DFT results

## Rb4H2O2BrCl in Pm
optPBE-vdW results
ΔE<sub>mix</sub> vs. P21/m Rb<sub>2</sub>HOBr and P21/m Rb<sub>2</sub>HOCl: 2.18 meV/atom